Calculated properties

| Crystal | Space group | System | Functional | Remark | Result |
|---|---|---|---|---|---|
| H3PO4-assisted hydrolysis of the Si–N bond in the SiCN cluster model Si(CH3)3-NHSiH3 in aqueous solution | - | direct mechanism with no adduct intermediate, 3 additional explicit waters, etchant concentration 1 mol/L | ωB97M-V/SMD//B3LYP-D4 | this method missed its lab check | electronic energy ΔE of the prereaction complex referenced to the free reactants -53.1 kJ mol⁻¹; electronic energy of the transition state relative to the separated reactants (Si-O forms, Si-N breaks and H transfer) -11.1 kJ/mol; ΔEel(separated reactants → product complex) -89.1 kJ mol⁻¹ |
| RhF4 adsorbate on Rh(111) | - | - | rev-vdW-DF2 | - | shortest rhodium-rhodium bond from adsorbate to surface 2.36 Å; minimum adsorbate–surface F–Rh distance 2.22 Å; Rh–F bond distance in the adsorbate 2.01 Å |
| 3C-SiC | F-43m | vacancy of C next to interstitial H, 3C polytype, charge 0, spin 1/2, about C2v symmetry, nucleus: Si with 1 H at 1.63 Å and 3 C at 1.87 to 1.89 Å, with the most spin, mean of 2 alike | DD-PBE0 on HSE06 geometries | the isotropic part lacks core polarization | Fermi-contact hyperfine coupling a for silicon-29 -262 MHz; b(²⁹Si) (A∥ = a + 2b) -34.8 MHz |
| InGaZnO4 in a low-density amorphous state at 4.75 g/cm³ | - | O atom (neighbours Ga at 1.80 Å (which has 4 O), Zn at 1.90 Å (4 O), Zn at 2.01 Å (4 O); 1.72 Å from the defect) at an O vacancy (charge +2; the missing O was bonded to 1 In, 1 Ga and 1 Zn; nearest metals Zn at 1.7 Å, In at 2.3 Å, Ga at 2.3 Å, Ga at 3.3 Å and Zn at 3.5 Å) | r2SCAN ΔSCF | not checked against measurements; a learned potential made the glass; without the cell's charged background, about 0.2 eV higher per unit of positive charge | O 1s core-level shift (CLS) from the mean O binding energy in the pristine film 0.68 eV |
| the second transition state in the aqueous cleavage of the Si-N bond of Si(NH2)2F-NH2 (a cluster model of silicon nitride) by acid hydrolysis with H3O⁺ | - | 3 further explicit waters, etchant at 1 mol/L, associative path; at this point: H transfer | B3LYP-D4/C-PCM | - | Si-N bond distance (bond to the leaving group) 1.978 Å; imaginary frequency magnitude 569 1/cm |
| H at the symmetric (11-22)[1-100] tilt GB in Ru (hcp) | - | interstitial, 1.06 solute atoms/nm² | r2SCAN + Landauer transport | this method missed its lab check on pure metals' clean boundaries; may not be converged | ΔRA relative to the clean boundary 0.002 fΩ m²; AR 0.394 fΩ m²; average reflection probability R 39.8 %; areal Landauer conductance 1.012 ×10¹⁵ S/m² |
| the gas-phase dissociative electron attachment e⁻ + AsOI2 → AsI2⁻ + O | - | - | PBE0-D3(BJ)//ωB97X-D3(BJ) | not checked against measurements; a ground state's spin is unsure | thermodynamic threshold energy at 0 K 1.40 eV |
| am-SiO2 with a surface OH concentration of 4.1 per nm² | - | O atom (in a molecule with no bond to the surface; bonded to C; accepting 2 H bonds from O) of intact adsorbed acetic acid, at a coverage of 0.69/nm² | PBEsol ΔSCF on r2SCAN+rVV10 geometries | not checked against measurements; one small patch, and a learned potential made the glass; the surface is metastable, as it has a lower form | ΔEB(O 1s) relative to C-bonded O in AcOH gas 0.12 eV |
| bare Mo(110) | - | band of the in-plane vibration of H bonded to three Mo (mixed with the up-and-down vibration of H bonded to three Mo; 2 modes per cell) at the reacting site after the step NH3 → NH2* + H* (NH3 dissociates at a bond to H), 1.1 nm² cell | r2SCAN+rVV10 | such values missed their lab check in r2SCAN+rVV10; the product may have lower forms | intensity-weighted ⟨ν̃_harm⟩ 804 1/cm; harmonic vibrational frequency upon H-to-D isotopic substitution 571 1/cm |
| amorphous Ga2O3 | - | O atom (bonded to 4 Ga; 2.65 Å from the defect) at interstitial H (charge -1; as H on metal; nearest metals Ga at 1.5 Å, Ga at 2.7 Å, Ga at 2.9 Å, Ga at 3.1 Å and Ga at 3.4 Å) | r2SCAN meta-GGA | not checked against measurements; a learned potential made the glass; usually not the lowest form at this charge; without the cell's charged background, about 0.2 eV higher per unit of positive charge; with the core hole its sign may differ | initial-state O 1s core-level binding energy shift relative to the O average in the defect-free film 0.23 eV; initial-state ΔBE(O 1s) vs. the same atom without the defect -0.31 eV |
| OH-terminated amorphous Ta2O5 (4.7 groups/nm²) with Mo(CO)5* from Mo(CO)6 adsorption (CO given off as the byproduct) | - | reaction Mo(CO)5* + H2 → Mo(CO)5(H2) (which leaves the surface), A = 1.27 nm², P = 10 Pa | transition-state theory on HSE06-D3(BJ)//r2SCAN+rVV10 | not checked against measurements; one patch of a glass that a learned potential made; the slab has a lower form | Arrhenius activation energy of the reaction from the adsorbed state at 250 °C 0.76 eV; log10[k(250 °C)/s⁻¹] for the adsorbed precursor state reacting 5.4; log10 of the reverse rate constant in s⁻¹ at 250 °C 9.9; Ea,des of the gaseous product at 250 °C (Arrhenius) 0.79 eV; decadic logarithm of the rate constant for release of the gaseous product from the surface in s⁻¹ at 250 °C 10.5; decadic logarithm of the reaction probability per incident molecule at 250 °C -6.8 |
| crystalline Fe2O3 | R-3c | etch reaction 1/2 Fe2O3(s) + 3 Hacac(g) → Fe(acac)3(g) + 1.5 H2O(g) | HSE06-D3(BJ)//r2SCAN+rVV10 | only r2SCAN+rVV10 has a lab check's verdict; another spin state is close in energy | ΔE_overall per atom removed 0.04 eV |
| GaAs | F-43m | Frank partial of vacancy type, Burgers vector 1/3⟨111⟩, line along ⟨110⟩, fault plane (111), core structure: 5/7 ring, with every atom fourfold, dipole array with cores 17 Å apart | r2SCAN meta-GGA | not checked against measurements | elastic energy prefactor Kb²/(4π) of the dislocation line 0.342 eV/Å; ΔV/L, averaged over the As and Ga cores 1.9 Å³/Å |
| reactant complex of the gas-phase reaction HfI4 + Si(OH)3(Si(OH)3) → Hf(Si(OH)3)I3 + SiI(OH)3 | - | singlet; second reactant: a molecular model of an oxygen vacancy, which is an Si-Si bond; surface modeled: silica | r2SCAN-D4//ωB97X-D3(BJ) | not checked against measurements | enthalpy relative to the separated reactants at 298 K -111.6 kJ mol⁻¹ |
| the gas-phase ion-pair formation e⁻ + Ga(tBu) → Ga⁺ + tBu⁻ + e⁻ | - | - | ωB97M-V//ωB97X-D3(BJ) | not checked against measurements | thermodynamic threshold energy at 0 K 8.18 eV |
| C54 TiSi2(001) with one adsorbed N atom per cell | - | 157 Å² surface cell, with a the shortest axis and c the longest | LAK + Boltzmann transport | the same calculation in r2SCAN missed its lab check on pure metals; the bare face reconstructs in this cell | non-specularity 1 − p of electron scattering (0 if specular) 0.412; Δρ·d per surface, thick-film limit, averaged over current directions 6.75 μΩ cm nm; (ρ − ρ_bulk)·d per surface of a thick film, current parallel to [100] 6.49 μΩ cm nm; (ρ − ρ_bulk)·d per surface of a thick film, current parallel to [010] 7.02 μΩ cm nm; σ_diff per defect 22.7 Å²; Δ(ρt)/nd with nd in nm⁻² (clean surface as reference) 3.71 μΩ cm nm |
| antiferrodistortive STO | - | nearest-neighbor H_i–Vac_Sr pair, charge 0, spin 1/2, about C1 symmetry, nucleus: O with 2 Ti at 1.88 to 1.98 Å and 3 Sr at 2.70 to 2.78 Å, 2.76 Å from the atom with the most spin | HSE06 hybrid DFT | this charge is never the stable one; some of the distortion may be the host's own; the sign means little, as η is near 1 | nuclear quadrupole coupling constant of ¹⁷O -1.16 MHz; electric field gradient asymmetry parameter 0.90 |
| HfO2 (polar orthorhombic Pca2₁) doped with Co on 6.25% of the cation sublattice and charge-balanced by vacancies on 3.12% of O sites | - | cell and ions relaxed to zero stress, single Hf30Co2O62 SQS cell, single-domain state, 1 along the long axis, 3 along P measured from the fluorite phase | DFT (PBEsol) | not checked against measurements | elastic stiffness coefficient c11 (Voigt notation) 341 GPa; elastic stiffness coefficient c22 (Voigt notation) 360 GPa; elastic stiffness coefficient c33 (Voigt notation) 370 GPa; elastic stiffness coefficient c23 (Voigt notation) 123 GPa; elastic stiffness coefficient c13 (Voigt notation) 109 GPa; elastic stiffness coefficient c12 (Voigt notation) 131 GPa |
| wurtzite ZnO | P63mc | F on O's site next to N on O's site, charge +1, spin 1/2, about Cs symmetry | HSE06 hybrid DFT | - | sum of F atomic spin populations 0.00 electrons; sum of N atomic spin populations 0.69 electrons; sum of O atomic spin populations 0.18 electrons; sum of Zn atomic spin populations 0.13 electrons |
| dissociation of adsorbed Al(CH2CHCH2) into Al* and CH2CHCH2* on Al/Co-terminated CoAl(110) | - | - | rev-vdW-DF2 | this method missed its lab check | activation energy from the adsorbed reactant 0.79 eV |
| interstitial H near the interface of amorphous SiO2 on amorphous InGaZnO4 (model 2) | - | 1.5 Å into the amorphous SiO2 from interface 1, bonded to 1 O at charge +1, bonded to 1 O at charge -1 | HISS | one site in one model; shallow levels aren't counted; its depth differs with its charge | stable defect charge from VBM to CBM of amorphous InGaZnO4 1 e |
| interstitial H in amorphous In-Ga-Zn oxide (In:Ga:Zn = 1:3:6) | - | 154-atom sample no. 3 | HISS + transition-state theory with r2SCAN prefactors | a learned potential made the glass; the activation energy is too high, to judge by measurements | log₁₀ D_eff (cm² s⁻¹) at 400 °C, accounting for trapping in charge state -1, with the Fermi level at the conduction-band minimum -11.6 |
| clean rutile TiO2(110) surface | - | reaction Ti(CH3COO)* + CH3COOH(g) → Ti(CH3COO)2* + H* (on O) at a top Ti atom (originally bonded to 5 O), surface unit cell of 1.15 nm² | RPBE//r2SCAN+rVV10 | not checked against measurements; a state may be metastable; sensitive to the slab's thickness | ΔE_uptake of the ligand 0.42 eV |
| gas-phase dissociation GaEt2Cl⁺ → GaEt2 + Cl⁺ | - | - | ωB97M-V//ωB97X-D3(BJ) | not checked against measurements | dissociation energy (T = 0 K) 8.98 eV |